Simulation summary

HSE06 gives Li on C's site in C (Fd-3m) (charge -1, spin 1, about Cs symmetry, nucleus: C with 3 C at 1.49 Å and 1 Li at 1.81 Å, with the most spin, mean of 2 alike) a smallest-magnitude principal component of the carbon-13 HFC tensor of 37.1 MHz, a principal ¹³C hyperfine coupling constant of intermediate magnitude of 37.8 MHz, a principal ¹³C hyperfine coupling constant of largest magnitude of 122 MHz and a core-polarization contribution to the ¹³C isotropic hyperfine coupling constant of -32.1 MHz.